- Ge2La3Ni2 (space group Immm), (100) slab, 4.3 Å slab: r2SCAN meta-GGA workfunction 3.19 eV
- Br2IIr (space group C2): rVV10 me* 0.84 m₀
- Al2SSi (space group I-42d): HSE06 hybrid DFT GH 38.10 GPa, Young's modulus (Voigt–Reuss–Hill average) 97.04 GPa, second-order elastic constant C11 102.9 GPa, second-order elastic constant C12 58.44 GPa, second-order elastic constant C13 52.10 GPa, second-order elastic constant C33 111.3 GPa
- GeTi2 (space group I4/mcm): r2SCAN meta-GGA formation energy from the elements -0.62 eV/atom
- CrLiSe2 (space group R-3m), (11-20) slab, 14.6 Å slab: HSE06 hybrid DFT computed bandgap energy 0.79 eV
- Ca3N8Ta3Zr (space group R-3m), neutral Ca vacancy defect, vs. pure elements, 30 atoms/cell: HSE06 hybrid DFT (remark: doubtful: it includes the strain energy of another functional's geometry) formation energy 2.14 eV
- O4SnSr2 (space group Cmce), Na substituting for Sr, substitution level 1/8: r2SCAN+D3(BJ) substitutional energy 5.03 eV
- As3BiPd4 (space group Imm2): BEEF-vdW mean density of states in a window of roughly ±0.2 eV centred on EF 0.437 states/eV per atom